trigonal CdGe2I6 [#164] (+3% biaxial strain in the (0001) plane, other dimensions held) was studied in GLLB-SC (remark: doubtful), where its directionally averaged hole effective mass (harmonic mean) equals 0.949 m0.
Within PBEsol+D3(BJ), Na6AsPS4Se4 [P1] is found to have a directionally averaged hole effective mass (harmonic mean) of 0.836 m0.
Within AM05, fluorite-type SnO2 [Fm-3m] (on the lattice of ZrO2) (remark: doubtful: the gap is so narrow that the bands may be inverted) is found to have a directionally averaged hole effective mass (harmonic mean) of 1.024 m0.
triclinic In2Ga3AlAs6 [#1] was studied in r2SCAN, where its directionally averaged hole effective mass (harmonic mean) equals 0.136 m0.
trigonal Mg3CdZn2O6 [#156] (+0.5% uniaxial strain along [11-20]) was studied in PBE, where its directionally averaged hole effective mass (harmonic mean) equals 0.826 m0, its strain-induced change in total energy equals 0.086 meV atom⁻¹ and its uniaxial tensile stress (negative in compression) equals 0.531 GPa.
Within PBEsol+D3(BJ), cubic lanthanum aluminium oxide [#221] (remark: doubtful) is found to have a directionally averaged hole effective mass (harmonic mean) of 0.869 m0.
trigonal Ge2Ga2O5 [#164] was studied in LDA, where its directionally averaged hole effective mass (harmonic mean) equals 1.036 m0.
Within LDA, ZrPb4Ge5 [I-4] (remark: doubtful: the gap is so narrow that the bands may be inverted) is found to have a directionally averaged hole effective mass (harmonic mean) of 0.716 m0.
Within PBE, monoclinic Au2AsPO8 [#5] is found to have a directionally averaged hole effective mass (harmonic mean) of 2.492 m0.
TiO2 [P42/nmc] was studied in LDA (remark: doubtful), where its directionally averaged hole effective mass (harmonic mean) equals 1.117 m0. In the lab, TiO2 (anatase, I41/amd) shows a hole mass of 0.8 m_e.
triclinic MoTe4Br [#2] (at 1 GPa) was studied in PBE (remark: doubtful), where its directionally averaged hole effective mass (harmonic mean) equals 0.884 m0.
orthorhombic SnSi2O6 [#21] (on the lattice of GeSi2O6) was studied in PBEsol (remark: doubtful), where its directionally averaged hole effective mass (harmonic mean) equals 2.060 m0.
rhombohedral PbAl2HfO6 [#155] was studied in PBEsol, where its directionally averaged hole effective mass (harmonic mean) equals 1.267 m0.
orthorhombic Sn2S3Se [#26] (+2.4% uniaxial strain along [010], other dimensions held) was studied in PBE+D3(BJ) (remark: doubtful), where its directionally averaged hole effective mass (harmonic mean) equals 0.717 m0.
A sheet of ZrPI (+3% biaxial strain in its plane) was studied in LDA, where its directionally averaged hole effective mass (harmonic mean) equals 0.352 m0, its strain-induced change in total energy equals 15.69 meV atom⁻¹ and its avg. in-plane σ2D (tension > 0) equals 1.883 N/m.
cubic KLaSn2O6 [#225] was studied in r2SCAN (remark: doubtful), where its directionally averaged hole effective mass (harmonic mean) equals 1.131 m0.